DFT results

According to r²SCAN, arsenic in the (001) face of silicon at −3 percent strain with the gallium chemical potential set to Δμ = −1.1 eV has an E_surf of 1.46 J/m^2, an average surface stress of 1.51 N/m, a separation from the nearest phase boundary of 0.33 eV and a seg. energy of -1.26 eV.